Relaxed structures from a DFT study of the reaction Sb(CH3)3(g) → Sb(CH3)2* + CH3* (dissociative adsorption; Sb(CH3)2 goes to the P atom and CH3 to the In atom) at two bonded surface atoms (bare In and bare P) on clean InP(111)A-2×2

They can include metastable forms and reference structures, such as a clean host or a free molecule. Learned potentials proposed many of the starting structures, and made any amorphous part.

A slab (C3H18In45P48Sb, net moment 2 μB), relaxed in r2SCAN+rVV10 with the first 33 atoms held:
115
Lattice="14.4172 0 0 7.2086 12.4857 0 0 0 30" pbc="T T F"
H 7.209 0 6
H 3.604 2.081 6
H 10.813 2.081 6
H 14.417 4.162 6
H 3.604 6.243 6
H 10.813 6.243 6
H 7.209 8.324 6
H 10.813 10.405 6
H 18.022 10.405 6
P 0 0 7.43
P 7.209 0 7.43
P 3.604 2.081 7.43
P 10.813 2.081 7.43
P 7.209 4.162 7.43
P 14.417 4.162 7.43
P 3.604 6.243 7.43
P 10.813 6.243 7.43
P 7.209 8.324 7.43
P 14.417 8.324 7.43
P 10.813 10.405 7.43
P 18.022 10.405 7.43
In 2.403 0 8.28
In 9.611 0 8.28
In 6.007 2.081 8.28
In 13.216 2.081 8.28
In 2.403 4.162 8.28
In 9.611 4.162 8.28
In 6.007 6.243 8.28
In 13.216 6.243 8.28
In 9.611 8.324 8.28
In 16.82 8.324 8.28
In 6.007 10.405 8.28
In 13.216 10.405 8.28
P 9.61 0 10.797
P 5.973 2.034 10.834
P 13.188 2.126 10.829
P 2.405 4.164 10.799
P 9.666 4.16 10.829
P 13.193 6.202 10.826
P 5.977 6.29 10.837
P 9.613 8.323 10.798
P 16.875 8.321 10.84
P 5.979 10.354 10.836
P 13.191 10.456 10.836
P 9.666 12.482 10.837
In 1.191 2.065 11.627
In 8.394 2.099 11.628
In 4.826 4.162 11.647
In 8.399 6.223 11.629
In 15.607 6.258 11.645
In 12.038 8.326 11.631
In 8.398 10.418 11.643
In 15.612 10.387 11.64
In 19.242 12.484 11.634
In 4.805 0 11.813
In 12.02 4.168 11.784
In 4.806 8.324 11.817
P 11.992 0.019 14.185
P 1.208 2.093 14.18
P 8.418 2.072 14.178
P 4.804 4.16 14.203
P 8.42 6.249 14.182
P 15.605 6.207 14.202
P 12.003 8.308 14.183
P 8.406 10.395 14.197
P 15.636 10.422 14.2
P 12.026 4.177 14.298
P 4.804 8.322 14.345
P 12.014 12.482 14.34
In 14.401 0.019 15.005
In 7.233 4.159 15.026
In 14.422 8.324 14.988
In 7.254 0.013 15.135
In 3.577 2.113 15.134
In 10.801 2.092 15.103
In 17.985 6.202 15.127
In 10.789 6.252 15.133
In 7.254 8.308 15.14
In 10.794 10.353 15.118
In 18.021 10.454 15.143
In 14.434 4.122 15.164
P 10.844 2.213 17.612
P 7.166 4.156 17.596
P 14.468 8.392 17.6
P 7.233 12.446 17.563
P 7.5 0.057 17.724
P 3.397 2.286 17.719
P 14.532 4.106 17.722
P 17.806 5.994 17.715
P 10.727 6.395 17.673
P 7.503 8.229 17.725
P 10.707 10.092 17.708
P 17.952 10.68 17.732
In 5.873 1.961 17.81
In 5.862 6.342 17.807
In 17.043 8.362 17.801
In 6.003 10.223 17.827
In 13.143 10.603 17.794
In 9.776 12.412 17.789
In 13.197 6.204 17.854
In 13.211 2.033 18.584
In 9.592 4.23 18.561
H 10.751 0.254 20.326
H 20.208 11.399 20.459
C 9.43 4.408 20.721
H 7.477 11.862 20.823
H 9.051 5.405 20.951
H 10.271 1.8 21.058
H 8.742 3.663 21.12
C 10.892 0.916 21.181
H 10.406 4.285 21.192
C 20.863 11.912 21.169
Sb 12.984 1.496 21.353
H 10.607 0.402 22.1
H 20.783 11.426 22.141

A slab (C3H18In45P48Sb), relaxed in r2SCAN+rVV10 with the first 33 atoms held:
115
Lattice="14.4172 0 0 7.2086 12.4857 0 0 0 30" pbc="T T F"
H 7.209 0 6
H 3.604 2.081 6
H 10.813 2.081 6
H 14.417 4.162 6
H 3.604 6.243 6
H 10.813 6.243 6
H 7.209 8.324 6
H 10.813 10.405 6
H 18.022 10.405 6
P 0 0 7.43
P 7.209 0 7.43
P 3.604 2.081 7.43
P 10.813 2.081 7.43
P 7.209 4.162 7.43
P 14.417 4.162 7.43
P 3.604 6.243 7.43
P 10.813 6.243 7.43
P 7.209 8.324 7.43
P 14.417 8.324 7.43
P 10.813 10.405 7.43
P 18.022 10.405 7.43
In 2.403 0 8.28
In 9.611 0 8.28
In 6.007 2.081 8.28
In 13.216 2.081 8.28
In 2.403 4.162 8.28
In 9.611 4.162 8.28
In 6.007 6.243 8.28
In 13.216 6.243 8.28
In 9.611 8.324 8.28
In 16.82 8.324 8.28
In 6.007 10.405 8.28
In 13.216 10.405 8.28
P 2.463 0.001 10.834
P 9.611 -0.001 10.799
P 5.978 2.03 10.835
P 13.185 2.131 10.833
P 2.402 4.161 10.799
P 9.669 4.161 10.835
P 13.187 6.193 10.835
P 5.978 6.292 10.835
P 9.613 8.326 10.798
P 16.879 8.323 10.834
P 5.978 10.354 10.836
P 13.188 10.456 10.834
In 12.036 0 11.63
In 1.188 2.061 11.629
In 8.398 2.099 11.632
In 4.827 4.161 11.633
In 8.4 6.225 11.626
In 15.609 6.262 11.631
In 12.038 8.325 11.629
In 8.4 10.426 11.629
In 15.608 10.384 11.631
In 4.807 0 11.818
In 12.014 4.161 11.813
In 4.806 8.322 11.815
P 1.213 2.091 14.181
P 8.414 2.067 14.189
P 4.792 4.156 14.189
P 15.625 6.233 14.188
P 8.417 6.254 14.18
P 12.006 8.326 14.186
P 8.417 10.398 14.186
P 15.621 10.422 14.184
P 19.211 12.484 14.188
P 12.014 4.161 14.339
P 4.805 8.322 14.341
P 12.014 12.484 14.342
In 14.419 0.006 15.001
In 7.208 4.16 14.997
In 14.423 8.328 15.002
In 10.788 2.041 15.13
In 3.587 2.113 15.149
In 14.464 4.158 15.127
In 3.584 6.199 15.134
In 10.792 6.283 15.124
In 7.256 8.325 15.125
In 10.792 10.367 15.135
In 17.994 10.441 15.129
In 7.246 0.004 15.152
P 14.416 0.003 17.605
P 7.216 4.176 17.584
P 14.421 8.326 17.607
P 10.663 1.833 17.721
P 3.439 2.341 17.711
P 14.722 4.165 17.715
P 3.467 5.985 17.726
P 10.671 6.515 17.712
P 7.517 8.336 17.714
P 10.663 10.146 17.722
P 17.871 10.666 17.717
P 14.72 12.482 17.716
In 2.585 0.004 17.781
In 13.129 2.241 17.782
In 9.796 4.178 17.769
In 13.131 6.089 17.776
In 5.93 6.41 17.77
In 17.004 8.324 17.787
In 20.334 10.252 17.777
In 13.128 10.566 17.783
In 5.91 1.929 17.97
H 8.988 1.999 20.831
Sb 6.335 2.582 20.872
H 8.761 3.758 20.923
H 6.259 5.276 20.863
C 8.426 2.797 21.313
H 4.636 4.67 21.257
C 5.701 4.549 21.452
H 8.579 2.771 22.392
H 5.911 4.701 22.51
H 6.181 0.527 22.64
C 5.736 1.52 22.645
H 4.651 1.427 22.661
H 6.074 2.072 23.521

A slab (C3H18In45P48Sb), relaxed in r2SCAN+rVV10 with the first 33 atoms held:
115
Lattice="14.4172 0 0 7.2086 12.4857 0 0 0 30" pbc="T T F"
H 7.209 0 6
H 3.604 2.081 6
H 10.813 2.081 6
H 14.417 4.162 6
H 3.604 6.243 6
H 10.813 6.243 6
H 7.209 8.324 6
H 10.813 10.405 6
H 18.022 10.405 6
P 0 0 7.43
P 7.209 0 7.43
P 3.604 2.081 7.43
P 10.813 2.081 7.43
P 7.209 4.162 7.43
P 14.417 4.162 7.43
P 3.604 6.243 7.43
P 10.813 6.243 7.43
P 7.209 8.324 7.43
P 14.417 8.324 7.43
P 10.813 10.405 7.43
P 18.022 10.405 7.43
In 2.403 0 8.28
In 9.611 0 8.28
In 6.007 2.081 8.28
In 13.216 2.081 8.28
In 2.403 4.162 8.28
In 9.611 4.162 8.28
In 6.007 6.243 8.28
In 13.216 6.243 8.28
In 9.611 8.324 8.28
In 16.82 8.324 8.28
In 6.007 10.405 8.28
In 13.216 10.405 8.28
P 2.457 0.005 10.832
P 9.615 0.002 10.799
P 5.984 2.029 10.836
P 13.183 2.137 10.84
P 9.677 4.162 10.84
P 16.82 4.164 10.797
P 13.177 6.18 10.843
P 5.987 6.285 10.829
P 9.613 8.33 10.797
P 16.88 8.33 10.828
P 20.395 10.358 10.836
P 13.182 10.453 10.83
In 12.039 0.005 11.635
In 8.406 2.102 11.634
In 15.604 2.065 11.629
In 4.828 4.159 11.628
In 8.409 6.227 11.63
In 15.605 6.269 11.613
In 12.038 8.321 11.635
In 8.4 10.428 11.63
In 15.602 10.389 11.619
In 4.803 0 11.807
In 4.812 8.314 11.795
In 12.009 4.153 11.861
P 8.405 2.068 14.195
P 15.624 2.107 14.187
P 4.813 4.153 14.178
P 8.437 6.264 14.18
P 15.636 6.263 14.164
P 11.988 8.295 14.184
P 8.415 10.405 14.188
P 15.613 10.424 14.17
P 19.212 12.468 14.199
P 4.819 8.292 14.315
P 11.99 12.476 14.33
P 12 4.124 14.405
In 14.423 0.013 15.005
In 7.237 4.185 15.009
In 14.4 8.338 14.989
In 7.22 0.003 15.112
In 3.587 2.125 15.128
In 14.476 4.204 15.105
In 3.591 6.183 15.129
In 7.261 8.324 15.122
In 10.792 10.344 15.133
In 18 10.397 15.072
In 10.756 1.99 15.165
In 10.783 6.251 15.202
P 0.025 0.005 17.622
P 7.219 4.212 17.563
P 14.421 8.366 17.59
P 17.873 10.621 17.642
P 7.44 0.054 17.687
P 10.936 2.338 17.745
P 3.425 2.382 17.71
P 14.883 4.351 17.675
P 3.467 5.987 17.716
P 10.697 6.648 17.718
P 7.526 8.343 17.706
P 10.656 10.159 17.725
In 2.626 0.023 17.787
In 5.898 2.024 17.812
In 13.451 2.349 17.795
In 13.118 6.134 17.801
In 5.925 6.413 17.791
In 16.983 8.304 17.759
In 5.913 10.235 17.766
In 13.116 10.58 17.788
In 9.66 4.469 18.501
H 9.585 0.707 19.004
H 11.305 0.32 19.124
C 10.583 1.134 19.111
H 10.649 1.694 20.047
H 6.819 3.189 20.464
H 6.984 5.698 20.554
H 7.986 1.856 20.686
H 8.321 6.84 20.84
C 7.599 2.782 21.112
C 7.813 5.953 21.218
Sb 9.193 4.264 21.284
H 7.181 2.578 22.097
H 7.425 6.152 22.216

A slab (C3H18In45P48Sb), relaxed in r2SCAN+rVV10 with the first 33 atoms held:
115
Lattice="14.4172 0 0 7.2086 12.4857 0 0 0 30" pbc="T T F"
H 7.209 0 6
H 3.604 2.081 6
H 10.813 2.081 6
H 14.417 4.162 6
H 3.604 6.243 6
H 10.813 6.243 6
H 7.209 8.324 6
H 10.813 10.405 6
H 18.022 10.405 6
P 0 0 7.43
P 7.209 0 7.43
P 3.604 2.081 7.43
P 10.813 2.081 7.43
P 7.209 4.162 7.43
P 14.417 4.162 7.43
P 3.604 6.243 7.43
P 10.813 6.243 7.43
P 7.209 8.324 7.43
P 14.417 8.324 7.43
P 10.813 10.405 7.43
P 18.022 10.405 7.43
In 2.403 0 8.28
In 9.611 0 8.28
In 6.007 2.081 8.28
In 13.216 2.081 8.28
In 2.403 4.162 8.28
In 9.611 4.162 8.28
In 6.007 6.243 8.28
In 13.216 6.243 8.28
In 9.611 8.324 8.28
In 16.82 8.324 8.28
In 6.007 10.405 8.28
In 13.216 10.405 8.28
P 2.457 0.005 10.832
P 9.614 0.002 10.799
P 5.983 2.03 10.836
P 13.182 2.137 10.84
P 9.677 4.163 10.84
P 16.819 4.164 10.797
P 13.176 6.18 10.843
P 5.986 6.285 10.829
P 9.612 8.33 10.797
P 16.879 8.33 10.828
P 20.394 10.359 10.836
P 13.181 10.453 10.83
In 12.037 0.005 11.636
In 8.405 2.102 11.633
In 15.604 2.065 11.629
In 4.827 4.16 11.629
In 8.408 6.227 11.629
In 15.604 6.269 11.613
In 12.037 8.32 11.635
In 8.398 10.428 11.63
In 15.601 10.389 11.619
In 4.802 0 11.806
In 4.811 8.315 11.796
In 12.008 4.153 11.861
P 8.405 2.067 14.193
P 15.622 2.107 14.187
P 4.812 4.153 14.179
P 8.436 6.264 14.179
P 15.636 6.262 14.165
P 11.987 8.294 14.183
P 8.414 10.405 14.188
P 15.611 10.424 14.17
P 19.21 12.468 14.2
P 4.817 8.292 14.316
P 11.989 12.476 14.329
P 11.998 4.123 14.405
In 14.421 0.012 15.005
In 7.236 4.183 15.005
In 14.399 8.338 14.989
In 7.22 0.003 15.112
In 3.584 2.124 15.127
In 14.475 4.204 15.105
In 3.591 6.183 15.131
In 7.26 8.324 15.122
In 10.791 10.344 15.133
In 17.998 10.396 15.074
In 10.754 1.99 15.167
In 10.781 6.251 15.201
P 0.024 0.005 17.621
P 7.217 4.21 17.559
P 14.42 8.366 17.59
P 17.87 10.621 17.644
P 7.44 0.055 17.686
P 10.934 2.34 17.748
P 3.422 2.381 17.709
P 14.881 4.353 17.675
P 3.468 5.987 17.719
P 10.694 6.649 17.717
P 7.526 8.345 17.706
P 10.657 10.158 17.724
In 2.624 0.021 17.786
In 5.895 2.022 17.805
In 13.451 2.349 17.795
In 13.114 6.135 17.801
In 5.927 6.413 17.797
In 16.982 8.302 17.761
In 5.91 10.235 17.767
In 13.116 10.581 17.788
In 9.655 4.47 18.5
H 9.573 0.73 19.021
H 11.288 0.313 19.118
C 10.579 1.139 19.115
H 10.666 1.697 20.051
H 6.954 3.013 20.373
H 6.871 5.571 20.517
H 8.141 6.812 20.705
H 8.116 1.791 20.956
C 7.694 5.921 21.145
C 7.659 2.757 21.167
Sb 9.174 4.321 21.286
H 7.127 2.704 22.117
H 7.311 6.156 22.137

A slab (C3H18In45P48Sb), relaxed in r2SCAN+rVV10 with the first 33 atoms held:
115
Lattice="14.4172 0 0 7.2086 12.4857 0 0 0 30" pbc="T T F"
H 7.209 0 6
H 3.604 2.081 6
H 10.813 2.081 6
H 14.417 4.162 6
H 3.604 6.243 6
H 10.813 6.243 6
H 7.209 8.324 6
H 10.813 10.405 6
H 18.022 10.405 6
P 0 0 7.43
P 7.209 0 7.43
P 3.604 2.081 7.43
P 10.813 2.081 7.43
P 7.209 4.162 7.43
P 14.417 4.162 7.43
P 3.604 6.243 7.43
P 10.813 6.243 7.43
P 7.209 8.324 7.43
P 14.417 8.324 7.43
P 10.813 10.405 7.43
P 18.022 10.405 7.43
In 2.403 0 8.28
In 9.611 0 8.28
In 6.007 2.081 8.28
In 13.216 2.081 8.28
In 2.403 4.162 8.28
In 9.611 4.162 8.28
In 6.007 6.243 8.28
In 13.216 6.243 8.28
In 9.611 8.324 8.28
In 16.82 8.324 8.28
In 6.007 10.405 8.28
In 13.216 10.405 8.28
P 2.457 0.004 10.832
P 9.614 0.004 10.8
P 5.984 2.03 10.837
P 13.184 2.137 10.84
P 2.404 4.164 10.797
P 9.677 4.163 10.84
P 13.177 6.182 10.842
P 5.987 6.286 10.829
P 9.612 8.329 10.798
P 16.88 8.33 10.828
P 20.393 10.361 10.837
P 13.182 10.454 10.829
In 12.037 0.007 11.639
In 8.405 2.104 11.638
In 15.605 2.065 11.629
In 4.83 4.16 11.63
In 8.408 6.226 11.632
In 15.604 6.269 11.611
In 12.037 8.323 11.633
In 8.397 10.427 11.632
In 15.602 10.39 11.618
In 4.802 0 11.806
In 4.813 8.316 11.794
In 12.01 4.154 11.856
P 8.407 2.07 14.2
P 15.624 2.104 14.187
P 4.814 4.153 14.18
P 8.437 6.26 14.184
P 15.635 6.263 14.161
P 11.988 8.298 14.179
P 8.411 10.403 14.19
P 15.614 10.425 14.168
P 19.208 12.475 14.204
P 4.82 8.293 14.314
P 11.99 12.476 14.328
P 12.004 4.126 14.398
In 14.42 0.012 15.006
In 7.235 4.183 15.022
In 14.4 8.34 14.985
In 7.22 0.002 15.111
In 3.587 2.124 15.127
In 14.478 4.202 15.103
In 3.589 6.185 15.123
In 7.261 8.32 15.126
In 10.79 10.345 15.131
In 18.002 10.398 15.072
In 10.758 2.002 15.173
In 10.788 6.251 15.195
P 0.022 0.004 17.623
P 7.218 4.209 17.583
P 14.423 8.366 17.585
P 17.875 10.615 17.641
P 7.431 0.047 17.685
P 3.424 2.381 17.71
P 14.885 4.347 17.674
P 3.461 5.982 17.71
P 10.708 6.657 17.707
P 7.524 8.334 17.712
P 10.648 10.155 17.722
In 2.623 0.022 17.785
In 5.896 2.019 17.811
In 13.447 2.348 17.796
P 10.932 2.355 17.757
In 13.124 6.135 17.791
In 5.918 6.408 17.789
In 16.984 8.3 17.754
In 5.914 10.23 17.769
In 13.108 10.573 17.786
In 9.659 4.498 18.525
H 9.598 0.646 18.925
H 11.327 0.339 19.124
C 10.567 1.117 19.085
H 10.559 1.667 20.026
H 8.112 1.932 20.506
H 6.745 3.048 20.759
C 7.706 2.71 21.15
Sb 9.021 4.451 21.279
H 11.622 3.477 21.414
C 10.758 3.376 22.07
H 7.553 2.314 22.154
H 10.509 2.321 22.182
H 11.004 3.788 23.046
